Computed values

With PBEsol, we obtain for Th2MnN3 (C2/m) a density of states within about 0.4 eV of the Fermi energy of 0.411 states/eV per atom and a highest spin moment of any atom of 1.401 μB.
With PBEsol, we obtain for ordered Sn$_{1.5}$Ge$_{0.5}$C (#186) (-1.5% biaxial strain in the (11-20) plane) a density of states within about 0.4 eV of the Fermi energy of 0.183 states/eV per atom and an average in-plane stress (tensile positive) of -2.845 GPa.
With rev-vdW-DF2, we obtain for Ga4B2N3P3 (P3m1) a density of states within about 0.4 eV of the Fermi energy of 0.153 states/eV per atom.
With PBE, we obtain for Mn$_3$S$_2$Se (#119) (spins ferromagnetic) (remark: doubtful) a density of states within about 0.4 eV of the Fermi energy of 0.336 states/eV per atom and a spin polarization around the Fermi energy of -20.38 %.
Calculations on SnCd$_6$Se$_7$ (#139) with r²SCAN+SOC (remark: doubtful) yield a density of states within about 0.4 eV of the Fermi energy of 0.108 states/eV per atom.
With PBEsol, we obtain for GaAlNP (Cm) a density of states within about 0.4 eV of the Fermi energy of 0.038 states/eV per atom.
Calculations on Mn$_3$W$_2$Si (#194) (no spin) with PBEsol yield a density of states within about 0.4 eV of the Fermi energy of 1.536 states/eV per atom and an energy relative to the FM-initialized state of 67.60 meV per Mn atom.
With optB88-vdW, we obtain for Mo$_2$WTaSe$_8$ (#156) (-1% biaxial strain in the (0001) plane) a density of states within about 0.4 eV of the Fermi energy of 0.205 states/eV per atom.
Calculations on Mo$_2$WN$_3$ (#194) with LAK yield a density of states within about 0.4 eV of the Fermi energy of 0.447 states/eV per atom.
With optB86b-vdW, we obtain for Al$_4$B$_4$N$_7$As (#6) a density of states within about 0.4 eV of the Fermi energy of 0.059 states/eV per atom.
With PBE, we obtain for RuIr3Si8 (C2/m) (on the lattice of RuCo3Si8) a density of states within about 0.4 eV of the Fermi energy of 0.354 states/eV per atom.
With PBEsol, we obtain for PtRuMn$_2$P$_2$ (#31) a density of states within about 0.4 eV of the Fermi energy of 0.445 states/eV per atom, a spin polarization around the Fermi energy of -21.93 % and a highest spin moment of any atom of 2.934 μB.
With r2SCAN, we obtain for CrMo$_6$WN$_8$ (#6) (+2% biaxial strain in the (001) plane, other dimensions held) a density of states within about 0.4 eV of the Fermi energy of 0.464 states/eV per atom.
Calculations on Sb$_2$GaN$_3$ (#8) (on the lattice of In2GaN3) with LDA yield a density of states within about 0.4 eV of the Fermi energy of 0.222 states/eV per atom.
Calculations on HgLiB$_{12}$ (#191) (on the lattice of LiHgC12) with PBE yield a density of states within about 0.4 eV of the Fermi energy of 0.364 states/eV per atom.
Calculations on NbHf$_2$TiO$_8$ (#47) (+2.4% biaxial strain in the (100) plane) with LDA (remark: doubtful) yield a density of states within about 0.4 eV of the Fermi energy of 0.277 states/eV per atom.